At the DFT (PBEsol) level, orthorhombic VCr3Fe10 (space group Amm2) shows a volume of 11.0 Å³ per atom. At the HISS level, the (010) surface of orthorhombic Pb2SnS3 (space group Pmmn) (6.2 Å film) shows a calculated smallest direct gap of 1.469 eV. According to rVV10, Ag2TeI6 (space group R-3) has a formation energy of -0.51 eV per atom. At the DFT (PBEsol) level, a neutral Pd-on-Ag antisite in NbPd9Ag2 (space group P4/mmm) (24-atom cell, from the pure elements) shows a formation energy of -0.07 eV. According to DFT (PBEsol), the (100) surface of CuAuSn (space group I4/mmm) (6.1 Å film) (remark: doubtful) has a density of states within about 0.2 eV of the Fermi level of 0.364 states/eV per atom. At the HSE06 hybrid DFT level, the (100) surface of NaBeP (space group P4/nmm) (5.6 Å film) shows an electron affinity of 2.75 eV. At the r2SCAN+rVV10 level, neutral Cu at an interstitial site (Cu_i) in trigonal NbMo3SSe7 (space group P3m1) (36-atom cell, from the pure elements) shows a formation energy of 0.34 eV. At the DSH level, an I atom occupying a Cl lattice site (I_Cl) in tetragonal AuCl (gold(I) chloride) (space group I4_1/amd) (25% I) shows a calculated widest gap near the Fermi level of 4.214 eV and a calculated gap between filled and empty levels of 4.214 eV. At the DFT-LDA level, the (001) surface of monoclinic Ca5Pd2 (space group C2/c) (11.3 Å film) shows a density of states within about 0.2 eV of the Fermi level of 0.594 states/eV per atom. According to HSE06+D3(BJ), a 2D form of trigonal TaFeTe2 (space group P3m1) (2 layers) (remark: doubtful: the cells may be in different spin or electronic states, so their differences needn't come from the stated change) has a density of states within about 0.2 eV of the Fermi level of 0.138 states/eV per atom, a spin polarisation near the Fermi level of 61.27 % and a largest spin moment on one atom of 2.282 μB. According to DFT (PBEsol), a neutral Cr-on-Al antisite (14-fold site) in LuCr4Al8 (space group I4/mmm) (26-atom cell) has a density of states within about 0.4 eV of the Fermi level of 0.769 states/eV per atom. According to HSE06 hybrid DFT, an Au atom occupying a Pd lattice site (Au_Pd) in hexagonal BaPd3Ga2 (space group P6/mmm) (1 in 18) has a substitution energy of 0.99 eV. At the B1WC level, Cu substituting for Ga (site 2 of 3) in Ga7Te10 (space group R32) (1 in 14) shows a calculated widest gap near the Fermi level of 1.963 eV and a calculated gap between filled and empty levels of 1.963 eV. At the rSCAN level, the (010) surface of SrAuSbTe3 (space group P21/m) (11.0 Å film) shows an electron affinity of 3.86 eV. According to PET-OMat-S+D3(BJ) (machine-learned potential), a neutral Hg vacancy (site 2 of 2) in Hg3Zn5Te8 (space group Cm) (32-atom cell, from the pure elements) has a formation energy of 1.07 eV. According to r2SCAN meta-GGA, HfV2P (space group Cmcm) has a lattice constant a of 3.352 Å, a lattice constant b of 9.534 Å, a lattice constant c of 7.429 Å, a density of 8.710 g/cm³, a mean distance to the nearest neighbour of 2.452 Å and a shortest distance between two atoms of 2.384 Å. At the r2SCAN meta-GGA level, the (110) surface of cubic Ca2AuBi (space group Fm-3m) (7.9 Å film) shows a mean distance to the nearest neighbour of 3.167 Å, a distance between the film's outermost nuclei of 5.703 Å and a shortest distance between two atoms of 3.062 Å. At the DFT (PBEsol) level, the (101) surface of tetragonal Sc4HfNi5 (space group P4/mmm) (9.2 Å film) shows a surface energy of 2.04 J/m². At the TASK level, K2S3 (space group Cmc21) shows a calculated band gap of 2.33 eV. According to MS0, tetragonal Zr2FePtAs2 (space group I-42d) (remark: doubtful: it includes the strain energy of another functional's geometry) has a formation energy of -0.90 eV per atom. According to AM05, the (11-20) surface of trigonal KCdBiCl6 (space group P312) (10.4 Å film) has a calculated band gap of 3.11 eV. At the HSE06 hybrid DFT level, monoclinic Rh4Co (space group C2/m) shows a net magnetic moment of 0.55 μB per atom. At the DFT-LDA level, the (100) surface of tetragonal Ti2WB2 (space group P4/mbm) (12.0 Å film) shows a calculated band gap of 0.00 eV. At the r2SCAN+D3(BJ)-ATM level, AgPdZnSi2 (space group C2) shows a volume of 16.6 Å³ per atom.